Calculated properties

Ce3GaBr3 [Pm-3m] by r2SCAN+rVV10 -> absolute value of eQV_zz/h at the bromine nucleus 48.8 MHz, highest ν$_{NQR}$(Br) 24.5 MHz
C$_{7}$H$_{5}$ON [P$\bar{1}$, #2] by r2SCAN+rVV10 shifted to the HSE06 gap -> lowest photon energy with direct absorption coefficient α$_{dir}$ ≥ 1 μm⁻¹ 4.13 eV, computed energy difference ΔE (absorption onset minus band gap) 0.07 eV, lowest photon energy with direct absorption coefficient α$_{dir}$ ≥ 10 μm⁻¹ 4.19 eV, optical absorption coefficient for vertical transitions at a wavelength of 589 nm 0.00 per μm, ideal solar cell efficiency η (thickness L = 0.5 μm, direct absorption) 0.0 %
RhPdGe2 [P21/m] by r²SCAN -> stiffness matrix element C$_{11}$ 250 GPa, stiffness matrix element C$_{12}$ 148 GPa, stiffness matrix element C$_{13}$ 109 GPa, stiffness matrix element C$_{22}$ 163 GPa, stiffness matrix element C$_{23}$ 128 GPa, stiffness matrix element C$_{33}$ 237 GPa
NiPd$_{5}$Ti$_{6}$ [C2/m, #12] by r²SCAN -> ρλ along the worst axis 14.8 ×10⁻¹⁶ Ω m²
NiMnTi2O6 [R3] by r2SCAN+U -> electron band mass 12.00 m_0
Bi$_{2}$CaMg [I4/mmm, #139] by r2SCAN+rVV10 -> ε$_{1}$ at 633 nm 11, dielectric loss factor ε″ at 633 nm wavelength 5.1
Ca2Ni9Ga [Cmmm] by r²SCAN -> net magnetization 0.23 T, degree of spin polarisation at the Fermi energy -54 %
CuScTe$_{2}$ [P3m1, #156] by r2SCAN+rVV10 shifted to the HSE06 gap -> index of refraction at 589 nm for light polarized perpendicular to the c-axis 4.26, n$_{c}$(589 nm) 4.25